Calculated properties

We ran TPSS on trigonal MnBN$_2$ (space group P-3m1, #164) (8 GPa) and found that its computed bandgap energy is 0.00 eV.
We ran rVV10 on tetragonal SnWTe$_8$ (space group P422, #89) and found that its computed bandgap energy is 0.00 eV.